With r²SCAN+rVV10, we obtain for an M-phase (P21/c) ZrO2 (111) film with 2 layers of metal ions and vacuum on both sides (double-sided H2O adsorption, 4 per side per 49 Å² cell) (remark: not checked against measurements) a CN_eff (cation layer 1 from the surface, two-face average) of 6.6.